Computed values

With ωB97X-D3(BJ), we obtain for gaseous MgCp(SMe)⁻ (doublet, anion of: (cyclopentadienyl)(methanethiolato)magnesium) a shortest Mg-C distance (center to ligand) of 2.427 Å, a longest Mg-C distance (center to ligand) of 2.503 Å, a Mg-S distance of 2.405 Å and a Cp-Mg-S angle of 121 degrees. With ωB97X-D3(BJ), we obtain for gaseous MgCp(NCO)⁻ (doublet, anion of: (cyclopentadienyl)(isocyanato)magnesium) a shortest Mg-C distance (center to ligand) of 2.425 Å, a longest Mg-C distance (center to ligand) of 2.522 Å, a Mg-N distance of 2.004 Å and a Cp-Mg-N angle of 122 degrees. With ωB97X-D3(BJ), we obtain for gaseous Mg(allyl)⁻ (singlet, anion of: (allyl)magnesium) a shortest Mg-C distance (center to ligand) of 2.698 Å and a longest Mg-C distance (center to ligand) of 2.751 Å.